Nb6Zn7 (R-3m), point defect Zr_{Nb} (15-fold site), substituted fraction x = 1/24 by SOGGA -> density of states within about 0.4 eV of the Fermi energy 0.677 states/eV per atom